r2SCAN+rVV10 gives RbAg<sub>3</sub>ZrSe<sub>4</sub> [P-43m] an electron density of states mass of 0.30 m_e, an effective density of conduction states at 300 K of 4.1e+18 per cm³, a distance to the next conduction band of 1.22 eV, a hole mass of 0.86 m_e, a hole density of states mass of 2.1 m_e and an effective density of valence states at 300 K of 7.8e+19 per cm³.
DFT-r2SCAN gives BaCaZnSn [F-43m] an electron density of states mass of 1.5 m_e, an effective density of conduction states at 300 K of 4.6e+19 per cm³, a distance to the next conduction band of 0.60 eV, a hole mass of 0.25 m_e, a hole density of states mass of 1.6 m_e and an effective density of valence states at 300 K of 5.2e+19 per cm³.
r2SCAN+rVV10 gives C<sub>12</sub>H<sub>13</sub>CuN<sub>3</sub>O<sub>6</sub> [P-1] an electron density of states mass of 21 m_e, an effective density of conduction states at 300 K of 2.5e+21 per cm³, a distance to the next conduction band of its spin of 0.11 eV, a hole mass of 12 m_e, a hole density of states mass of 7.1 m_e and an effective density of valence states at 300 K of 4.8e+20 per cm³.
DFT-r2SCAN gives EuCdB5O10 [P21/c] an electron density of states mass of 11 m_e, an effective density of conduction states at 300 K of 9.6e+20 per cm³, a distance to the next conduction band of its spin of 0.00 eV, a distance to the conduction bottom of the other spin of 3.97 eV, a hole mass of 16 m_e and a hole density of states mass of 12 m_e.